Simulation summary

Within HSE06, the (10-10) surface plane of Sr-Pt-Pd compound Sr6Pt2Pd (P-31m) (thickness t = 12.7 Å) (remark: doubtful: it includes the strain energy of another functional's geometry) is found to have a surface energy γ of 0.60 J m⁻².